K2Zn2O3 (C2/m)
functional: DFT (r2SCAN)
heat of formation: -1.54 eV atom⁻¹

monoclinic Pb₄SiO₄Br₄ (P2₁/c, monoclinic)
functional: DFT (r2SCAN)
heat of formation: -1.63 eV atom⁻¹